Computed values

DD-PBE0 on HSE06 geometries gives Si substituting for La next to H at an interstitial site in A-type La2O3 (charge +1, spin 1/2, about C1 symmetry, nucleus: La with 7 O at 2.32 to 2.86 Å, 3.79 Å from the atom with the most spin) (remark: hardly checked against measurements for such a metal; this charge is never the stable one; probably depends on the cell's size; the orbital term is left out, and may be large; the isotropic part lacks core polarization) an isotropic ¹³⁹La hyperfine coupling a of 83.9 MHz and an axial ¹³⁹La hyperfine coupling b (A∥ = a + 2b) of 4.93 MHz.